Crystal; Space group; System; Theory; Remark; Result
intermetallic NiPtCd2Al8; P2/m; (001) biaxial strain, ε = +1.5%; DFT (PBEsol); -; volume 18.3 Å³ per atom
In3GaN3Sb; Pm; -; PET-OMAD-S (machine-learned potential); -; volume 18.8 Å³ per atom
lead zinc telluride PbZnTe2; -; atomically thin sheet; DFT (PBE); doubtful; electron affinity 4.30 eV
titanium tungsten oxide TiWO5; I4mm; -; MACE-MPA-0 (machine-learned potential); without LO-TO splitting; top optical phonon 919 cm⁻¹